DFT results

* V–Xe pair (neutral atoms, isolated), spin-polarized (unrestricted), lowest state found: scalar-relativistic ωB97M-V (remark: unlike r2SCAN's) number of spin-up minus spin-down electrons with the atoms 1.6 Å apart 3, number of spin-up minus spin-down electrons with the atoms 1.8 Å apart 3, number of spin-up minus spin-down electrons with the atoms 2 Å apart 3, number of spin-up minus spin-down electrons with the atoms 2.2 Å apart 3, number of spin-up minus spin-down electrons with the atoms 2.4 Å apart 3, number of spin-up minus spin-down electrons with the atoms 2.6 Å apart 3
* an isolated pair of neutral N and Zr atoms, lowest electronic state found, spin-unrestricted: scalar-relativistic r2SCAN number of spin-up minus spin-down electrons with the atoms 1 Å apart 1, number of spin-up minus spin-down electrons with the atoms 1.1 Å apart 1, number of spin-up minus spin-down electrons with the atoms 1.2 Å apart 1, number of spin-up minus spin-down electrons with the atoms 1.3 Å apart 1, number of spin-up minus spin-down electrons with the atoms 1.4 Å apart 1, number of spin-up minus spin-down electrons with the atoms 1.5 Å apart 1
* F–Lu pair (neutral atoms, isolated), spin-polarized (unrestricted), lowest state found: scalar-relativistic r2SCAN number of spin-up minus spin-down electrons with the atoms 1.5 Å apart 0.00, number of spin-up minus spin-down electrons with the atoms 1.6 Å apart 0.00
* an isolated pair of neutral Ca atoms, lowest electronic state found, spin-unrestricted: scalar-relativistic r2SCAN number of spin-up minus spin-down electrons with the atoms 0.6 Å apart 2, number of spin-up minus spin-down electrons with the atoms 0.7 Å apart 2, number of spin-up minus spin-down electrons with the atoms 0.8 Å apart 4, number of spin-up minus spin-down electrons with the atoms 0.9 Å apart 4, number of spin-up minus spin-down electrons with the atoms 1 Å apart 4, number of spin-up minus spin-down electrons with the atoms 1.1 Å apart 2
* Y–Nb pair (neutral atoms, isolated), spin-polarized (unrestricted), lowest state found: scalar-relativistic r2SCAN number of spin-up minus spin-down electrons with the atoms 0.4 Å apart 2, number of spin-up minus spin-down electrons with the atoms 0.45 Å apart 0.00, number of spin-up minus spin-down electrons with the atoms 0.5 Å apart 0.00, number of spin-up minus spin-down electrons with the atoms 0.6 Å apart 0.00, number of spin-up minus spin-down electrons with the atoms 0.7 Å apart 0.00, number of spin-up minus spin-down electrons with the atoms 0.8 Å apart 0.00
* Si–Rh pair (neutral atoms, isolated), spin-polarized (unrestricted), lowest state found: scalar-relativistic r2SCAN number of spin-up minus spin-down electrons with the atoms 0.5 Å apart 3, number of spin-up minus spin-down electrons with the atoms 0.6 Å apart 1, number of spin-up minus spin-down electrons with the atoms 0.7 Å apart 3, number of spin-up minus spin-down electrons with the atoms 0.8 Å apart 3, number of spin-up minus spin-down electrons with the atoms 0.9 Å apart 3, number of spin-up minus spin-down electrons with the atoms 1 Å apart 1
* F–Ta pair (neutral atoms, isolated), spin-polarized (unrestricted), lowest state found: scalar-relativistic MP2 (remark: unlike r2SCAN's) number of spin-up minus spin-down electrons with the atoms 0.9 Å apart 2, number of spin-up minus spin-down electrons with the atoms 1 Å apart 2, number of spin-up minus spin-down electrons with the atoms 1.1 Å apart 2, number of spin-up minus spin-down electrons with the atoms 1.2 Å apart 2, number of spin-up minus spin-down electrons with the atoms 1.3 Å apart 2, number of spin-up minus spin-down electrons with the atoms 1.4 Å apart 2
* Ar–La pair (neutral atoms, isolated), spin-polarized (unrestricted), lowest state found: scalar-relativistic MP2 (remark: unlike r2SCAN's) number of spin-up minus spin-down electrons with the atoms 1.2 Å apart 3, number of spin-up minus spin-down electrons with the atoms 3 Å apart 1, number of spin-up minus spin-down electrons with the atoms 3.25 Å apart 1, number of spin-up minus spin-down electrons with the atoms 3.5 Å apart 1
* N–Lu pair (neutral atoms, isolated), spin-polarized (unrestricted), lowest state found: scalar-relativistic r2SCAN (remark: spin-contaminated, so the true ground state's may differ) number of spin-up minus spin-down electrons with the atoms 0.2 Å apart 0.00, number of spin-up minus spin-down electrons with the atoms 0.25 Å apart 0.00, number of spin-up minus spin-down electrons with the atoms 0.3 Å apart 0.00, number of spin-up minus spin-down electrons with the atoms 0.35 Å apart 0.00, number of spin-up minus spin-down electrons with the atoms 0.4 Å apart 0.00, number of spin-up minus spin-down electrons with the atoms 0.45 Å apart 0.00
* Sb–Cs pair (neutral atoms, isolated), spin-polarized (unrestricted), lowest state found: scalar-relativistic MP2 (remark: unlike r2SCAN's) number of spin-up minus spin-down electrons with the atoms 0.6 Å apart 2, number of spin-up minus spin-down electrons with the atoms 2.6 Å apart 0.00
* an isolated pair of neutral Al and Zn atoms, lowest electronic state found, spin-unrestricted: scalar-relativistic CCSD(T) (remark: unlike r2SCAN's) number of spin-up minus spin-down electrons with the atoms 1.5 Å apart 1
* Mg–Br pair (neutral atoms, isolated), spin-polarized (unrestricted), lowest state found: scalar-relativistic r2SCAN number of spin-up minus spin-down electrons with the atoms 0.5 Å apart 1, number of spin-up minus spin-down electrons with the atoms 0.7 Å apart 1, number of spin-up minus spin-down electrons with the atoms 0.8 Å apart 1, number of spin-up minus spin-down electrons with the atoms 0.9 Å apart 1, number of spin-up minus spin-down electrons with the atoms 1 Å apart 1, number of spin-up minus spin-down electrons with the atoms 1.1 Å apart 1